DFT results

formula; space group; system; method; remark; result
Zr2InC MAX phase; P6_3/mmc; -; r²SCAN, with independent particles; -; "k_film(365 nm) 2.12; real part of the film's complex refractive index at 365 nm 2.47"
Nd2Ga2Se; R-3m; -; Boltzmann equation in r²SCAN; "without scattering by electrons; metallic, and in good metals electrons carry most of the heat; the lattice part leaves out scattering by electrons, so may be too high"; "κ_ph anisotropy (most conductive over least conductive direction) at T = 300 K in r2SCAN 1.49; κ_lat along the lowest-conductivity axis (T = 300 K, r²SCAN) 7.54 W/m-K; isotropic average of the lattice thermal conductivity tensor at 300 K (Boltzmann transport, r2SCAN meta-GGA) 9.99 W/m-K"
LiNdO2; P21/c; temperature: 300, carriers: electrons, doping: 19; r²SCAN's bands with HSE06's correction to the gap (without spin-orbit coupling); 4f levels left out; calculated electronic band gap of the bands employed 5.05 eV
Sr2Si; Pnma; -; HSE06+D3; -; "calculated smallest valence-to-conduction band separation at the same k-point 0.70 eV; density 3.61 g/cm³; energy relative to the most stable decomposition products -41 meV per atom"